DFT results

Calculations on the point defect Sb_S (site 4 of 5) in Sn₄S₅Te₃ [P3m1, #156] (1 in 15) with rVV10 yield a N(E) within ~0.4 eV of EF of 0.476 states/eV per atom.
With vdW-DF, we obtain for TiNb2C2 [C2/c] a N(E) within ~0.4 eV of EF of 0.531 states/eV per atom.